C10F4N4S4 [P21/c]
functional: PET-MAD-S 1.6+D3(BJ) (machine-learned potential)
lowest ω_opt(Γ) (< 0 if imaginary): 15.16 cm^-1

cubic InVF6 [Fm-3m, cubic], lattice fixed to that of LuVF6
functional: v2-sregTM
spin polarization near the Fermi level: 100 %
largest single-site spin moment (m_max): 1.859 μ_B

tetragonal PbTiO3, +0.75% [110]/[001] shear strain
functional: HSE
remark: doubtful: the differences between the cells may be largely numerical noise or rounding
calculated band gap: 3.21 eV

tetragonal LaCoAl6 [P4/mmm, tetragonal], lattice fixed to that of LaCoGa6
functional: GGA-PBEsol
C33: 207.1 GPa
C44: 51.48 GPa
ν_VRH: 0.273
isotropic aggregate VP: 6.577 km/s
polycrystalline shear wave velocity: 3.676 km/s
Debye temperature from elastic wave velocities: 468.8 K

trigonal S [P3221, trigonal], at 1.5 gigapascals
functional: rev-vdW-DF2
calculated band gap: 1.65 eV
measured: S (orthorhombic, Fddd) at ambient pressure: band gap = 2.6 eV

tetragonal Ag6CdGe [P4/mmm, tetragonal]
functional: PET-OMat-S (machine-learned potential)
incompressibility: 80 GPa

Nb3B4 [Immm], +0.8% biaxial strain in the (010) plane
functional: vdW-DF
electronic DOS in a window of about ±0.2 eV centered on the Fermi energy: 0.299 states/eV per atom

hexagonal Ni3In [P63/mmc, hexagonal], at 8 gigapascals
functional: HSE
electronic DOS in a window of about ±0.2 eV centered on the Fermi energy: 0.369 states/eV per atom
spin polarization near the Fermi level: -28.76 %
largest single-site spin moment (m_max): 0.632 μ_B

tetragonal Ca3Ag2Sn [P4/mmm, tetragonal]
functional: r²SCAN
E_f: -0.44 eV/atom

tetragonal NbW5Mo2 [P42/mmc, tetragonal]
functional: MS-B86bl
electronic DOS in a window of about ±0.4 eV centered on the Fermi energy: 0.456 states/eV per atom

cubic HgSnBi2 [Fm-3m, cubic]
functional: r²SCAN+SOC
calculated band gap: 0.00 eV

monoclinic Hf4VRuN4 [Cm, monoclinic]
functional: HSE
calculated band gap: 0.00 eV

tetragonal PdIn2 [I4/mcm, tetragonal]
functional: HSE
remark: without LO-TO splitting
highest Γ-point phonon frequency: 192 cm^-1

Zr2Rh4NiPd [Cmmm]
functional: PET-OMat-S (machine-learned potential)
remark: without LO-TO splitting
highest Γ-point phonon frequency: 216 cm^-1

monoclinic Al4BAs3Sb2 [Cm, monoclinic]
functional: GGA-PBEsol
E_f: -0.15 eV/atom

orthorhombic Cs2CuMnI5Cl [Fmm2, orthorhombic], moments aligned in the same direction
functional: BEEF-vdW
cell volume per atom: 42.2 Å³ per atom